TaSnSe₄ [P3̄m1, #164] / PBE+D3(BJ) / ρ0λ along c: 731.9 10⁻¹⁶ Ω m² / modulus of rigidity (Hill average): 25.98 GPa / modulus of elasticity (Hill average): 64.37 GPa / elastic modulus C11: 123.7 GPa / elastic modulus C12: 30.82 GPa / elastic modulus C13: 14.54 GPa
HfZrC₂ [R3̄m, #166] / DFT (PBEsol) / ρ0λ along c: 30.57 10⁻¹⁶ Ω m²
CaNi₂Ge₂ [I4/mmm, #139] / DFT (PBEsol) / ρ0λ along c: 11.09 10⁻¹⁶ Ω m²
TaC (tantalum(IV) carbide) [P6̄2m, #189] / DFT (PBE) / ρ0λ along c: 11.69 10⁻¹⁶ Ω m²
Zr2VCN2 [P-3m1], on the lattice of Ti2VCN2 / DFT (PBE) (remark: doubtful) / ρ0λ along c: 13.92 10⁻¹⁶ Ω m²
TaSe₂ (tantalum(IV) selenide) [P6₃/mmc, #194], under an applied pressure of 4 GPa / PBE+D3(BJ) / ρ0λ along c: 29.64 10⁻¹⁶ Ω m²
CaPd₂Si₂ [I4/mmm, #139], fixed YPd₂Si₂ cell / DFT (PBE) / ρ0λ along c: 11.80 10⁻¹⁶ Ω m²
MoPdGe [P4/nmm, #129], fixed IrPdGe cell / DFT (PBE) / ρ0λ along c: 12.70 10⁻¹⁶ Ω m²
CdI2-type platinum(IV) selenide / DFT (LDA) / ρ0λ along c: 27.73 10⁻¹⁶ Ω m²
LaHg₂ [P6/mmm, #191] / DFT (PBEsol) / ρ0λ along c: 7.658 10⁻¹⁶ Ω m²
PtTe2 [P-3m1] / PBE+D3(BJ) / ρ0λ along c: 17.03 10⁻¹⁶ Ω m²
Li₃In₂ [R3̄m, #166] / DFT (PBE) / ρ0λ along c: 23.22 10⁻¹⁶ Ω m²
NiCu [P6̄m2, #187] / DFT (PBEsol) / ρ0λ along c: 10.54 10⁻¹⁶ Ω m²
Ta2VN3 [P-6] / DFT (PBE) / ρ0λ along c: 34.63 10⁻¹⁶ Ω m²
Ru₂Pt [P3̄m1, #164] / DFT (PBE) / ρ0λ along c: 8.277 10⁻¹⁶ Ω m²
NbZr₂CN₂ [I4mm, #107], fixed HfZr₂CN₂ cell / DFT (PBE) / ρ0λ along c: 25.42 10⁻¹⁶ Ω m²
LaNi₂P₂ [I4/mmm, #139] / DFT (PBE) / ρ0λ along c: 12.84 10⁻¹⁶ Ω m²
TaMoSSe₃ [P3m1, #156] / PBE+D3(BJ) / ρ0λ along c: 297.8 10⁻¹⁶ Ω m²
AlCu [P63/mmc] / DFT (PBE) / ρ0λ along c: 6.914 10⁻¹⁶ Ω m²
Ta₂Be [I4/mcm, #140], fixed Ta₂Si cell / DFT (PBEsol) / ρ0λ along c: 9.787 10⁻¹⁶ Ω m²
ZrNbSe4 [P-3m1] / PBE+D3(BJ) / ρ0λ along c: 249.5 10⁻¹⁶ Ω m²
CaAu₂Si₂ [I4/mmm, #139] / DFT (PBE) / ρ0λ along c: 12.54 10⁻¹⁶ Ω m²
hcp Mg [P63/mmc] / DFT (PBE) / ρ0λ along c: 8.831 10⁻¹⁶ Ω m²
Ni₃O₂ [R3̄m, #166] / DFT (PBE) / ρ0λ along c: 20.36 10⁻¹⁶ Ω m²